r2SCAN run on TiNbCu3Al3 (P4mm) finished: ρ_ab (phonon-limited, 300 K) = 60.60 μΩ-cm, c-axis electron-phonon resistivity at 300 K = 80.29 μΩ-cm, electron-phonon interaction constant lambda = 0.658, electron mean free path (EMFP) at 300 K = 2.623 nm
SOGGA run on PbRuTeO6 (P312) finished: bulk modulus K = 102 GPa
SG4 run on TiVGe (P4/nmm) finished: formation energy per atom = -0.67 eV/atom
HSE06 run on Ti2WPd (Immm) finished: calculated band gap = 0.00 eV
PBEsol run on Cs2PbZn2S4 (C2/m) finished: lattice constant a = 15.75 Å, b-axis lattice constant = 4.048 Å, cell parameter along the c axis = 8.035 Å, ρ_calc = 5.051 g/cm³, mean nearest-neighbor separation = 2.636 Å, interaxial angle β in the conventional cell = 110.0 degrees
optB88-vdW run on NbRu2RhAl2 (P4mm) finished: formation energy per atom = -0.65 eV/atom
r2SCAN+rVV10 run on AgCuAl2Te4 (I-42m) finished: average volume per atom = 28.5 Å³/atom
r2SCAN run on Ba4SrO5 (I4/m), shear strain of +1.12% between the [110] and [001] directions (remark: without LO-TO splitting) finished: highest Γ-point phonon frequency = 309 cm-1